We ran LDA on the (10-11) face of Na-Bi compound Na3Bi [P-3c1] (10.3 Å thin film) and found that its ionization energy is 3.51 eV.

When the (11-20) face of InB2P2As [P3m1] (5.2 Å thin film) is calculated with HSE06, the ionization energy is 4.75 eV.

We ran HSE06 on the (101) face of strontium gallium oxide (Sr3Ga2O6) [I4/mmm] (3.8 Å thin film) and found that its ionization energy is 6.14 eV.

We ran SG4 on the (11-20) face of Sr2CuO2Br [R-3m] (6.0 Å thin film) and found that its ionization energy is 3.00 eV.

We ran r2SCAN on a thin film exposing the (311) face of lithium oxide (Li2O) (with a thickness of about 14 Å) and found that its ionization energy is 4.36 eV.

When the (010) surface of BiIn2GaS6 [P21/m] (7.6 Å film) is calculated with r2SCAN, the ionization energy is 6.56 eV.

When the (11-20) face of barium palladium selenide (Ba2PdSe) [R-3m] (4.6 Å thin film) is calculated with mBEEF, the ionization energy is 3.58 eV.

We ran HISS on a sheet of PbGe2Br6 and found that its ionization energy is 7.44 eV.

When a nanosheet of zirconium tungsten molybdenum sulfide (ZrWMoS6) [Cm] (layer count 2) is calculated with rMS-RPBEl, the ionization energy is 5.98 eV.

When the (11-20) face of CsLiTeCl6 [P312] (9.9 Å thin film) is calculated with PBEsol, the ionization energy is 6.29 eV.

When the (100) face of thallium indium fluoride (TlInF3) [I4/mmm] (4.3 Å thin film) is calculated with vdW-DF2, the ionization energy is 6.55 eV.

When the (100) face of Al3B2As5 [Imm2] (7.4 Å thin film) is calculated with PBEsol, the ionization energy is 5.20 eV.

We ran r2SCAN on the (100) face of ordered RbCl0.8I0.2 [I4/mmm] (9.6 Å thin film) and found that its ionization energy is 4.92 eV.

When a nanosheet of CaZnAsCl [R-3m] (number of layers: 1) is calculated with HSE06+D3, the ionization energy is 5.26 eV.

We ran LDA on the (100) face of Li2CN2 [I4/mmm] (3.7 Å thin film) and found that its ionization energy is 5.19 eV.

We ran PBEsol on the (110) surface of TlPbBr3 [Cmcm] (12.4 Å film) and found that its ionization energy is 6.21 eV.

We ran HSE06 on the (11-20) face of rubidium sodium iridium chloride (Rb2NaIrCl6) [P-3m1] (7.0 Å thin film) and found that its ionization energy is 6.33 eV.

We ran PBEsol on the (100) face of potassium cadmium tin sulfide (K2CdSnS4) [I-42m] (15.4 Å thin film) and found that its ionization energy is 6.07 eV.

When the (010) face of magnesium telluride (MgTe) [Pmmn] (7.0 Å thin film) is calculated with LAK, the ionization energy is 5.79 eV.

We ran r2SCAN on the (110) face of BaCaCdAsBi [Cmc2_1] (8.9 Å thin film) and found that its ionization energy is 3.43 eV.

We ran r2SCAN on a nanosheet of vanadium oxide (V2O5) [C2/m] (layer count 2) and found that its ionization energy is 9.14 eV.

We ran PBEsol on the (11-20) face of Cs-Li-Tl-Bi compound CsLiTlBi [R3m] (9.8 Å thin film) and found that its ionization energy is 3.21 eV.

We ran HSE12+SOC on the (101) face of BaAlSiF [P4/nmm] (11.5 Å thin film) and found that its ionization energy is 4.04 eV.

We ran PBEsol on the (110) face of tin molybdenum oxide (SnMoO4) [I4_1md] (4.7 Å thin film) (remark: not the ground state) and found that its ionization energy is 6.69 eV.

When the (010) face of Bi2SSe2 [Pnma] (4.1 Å thin film) is calculated with PBEsol, the ionization energy is 5.71 eV.

When the (010) face of tin germanide (SnGe5) [P2_1/m] (hydrogen-terminated film, 8.2 Å thick) is calculated with PBEsol, the ionization energy is 4.41 eV.

We ran PBEsol on the (11-20) face of Tl3AsSe3 [R3m] (14.7 Å thin film) and found that its ionization energy is 4.62 eV.

We ran HSE06 on the (11-20) face of sodium silver thallium selenide (NaAg2TlSe2) [P-3m1] (4.5 Å thin film) and found that its ionization energy is 4.67 eV.

When the (010) surface of Cd3ZnSe3Te [Cm] (4.3 Å film) is calculated with HISS, the ionization energy is 6.67 eV.

We ran r2SCAN on the (001) face of rubidium antimonide (RbSb) [P2_12_12_1] (6.4 Å thin film) and found that its ionization energy is 2.29 eV.

We ran HSE06+D3 on a nanosheet of γ-InSe [R3m] (layer count 3) and found that its ionization energy is 5.99 eV.

When the (11-20) face of NaLi4NBr2 [R-3m] (7.6 Å thin film) is calculated with LDA, the ionization energy is 3.77 eV.